r²SCAN run on Ba3Mg2Cu2As4 [P-3m1, trigonal], +1% uniaxial deformation along [11-20] finished: average volume per atom = 26.0 Å^3/atom
GGA-PBEsol run on Ba5V5O14 [P-3m1, trigonal], biaxial ε_∥ = +1.5%, (0001) plane (remark: doubtful) finished: average volume per atom = 14.4 Å^3/atom